Simulation summary

According to GGA-PBEsol, CdS (P-6m2) has a density of states within about 0.4 eV of the Fermi energy of 0.204 states/eV per atom.

At the GGA-PBEsol level, Ga3N2As (P3m1) shows a density of states within about 0.4 eV of the Fermi energy of 0.127 states/eV per atom.